First-principles data

Task: estimate the PBE result for Na₂TeO₄ [Fddd].
Answer: static dielectric constant κ 8.5

Q: What does r²SCAN+D3(BJ)-ATM give for wurtzite AlN [P6₃mc] (+3.6% shear, axes [0001] and [11̄00])?
A: The static dielectric constant κ is 8.1.
Measurements on unstrained AlN (wurtzite, P63mc) find a static permittivity of 8.5 (approximate).

Q: What does PBE give for Zn₅S₂SeTe₂ [I4̄m2] (remark: doubtful)?
A: The static dielectric constant κ is 11.4.

Q: What does PBEsol give for A-type La₂O₃ ((0001) in-plane biaxial strain of +0.75%)?
A: The static dielectric constant κ is 27.3.
Measurements on unstrained La2O3 (hexagonal, P-3m1) find a static permittivity of 30.

Task: estimate the r2SCAN result for CuAlTi₂O₆ [R3] (ε_biax = +2.4% in the (0001) plane, all other strains zero) (remark: doubtful).
Answer: static dielectric constant κ 31.6

Task: estimate the PBEsol result for NaSbF6 [Fm-3m] (-0.8% uniaxial strain along [110]).
Answer: static dielectric constant κ 3.5

Q: What does PBEsol give for GaAlN2 [Pmn21] (at 6 GPa)?
A: The static dielectric constant κ is 9.1.

Task: estimate the PBEsol result for delafossite CuGaO2 [R-3m].
Answer: static dielectric constant κ 10.4

Q: What does PBEsol give for beta-Si3N4 [P63/m] (+1.6% biaxial strain in the (0001) plane)?
A: The static dielectric constant κ is 8.3.
In experiments on unstrained Si3N4 (β, P63/m), the static permittivity is 9.12 (at 10 GHz).

Q: What does PBEsol give for AlInGa₂O₆ [R3]?
A: The static dielectric constant κ is 13.7.

Q: What does PBE give for A-type Sc₂O₃?
A: The static dielectric constant κ is 30.7.
Experimentally, Sc2O3 (phase not stated) has a static permittivity of 14 (single crystal, 298 K, 50 Hz to 50 kHz).

Task: estimate the PBE result for BaCaHf₂O₆ [Pmm2] (with the lattice vectors of BaCaTi₂O₆).
Answer: static dielectric constant κ 17.8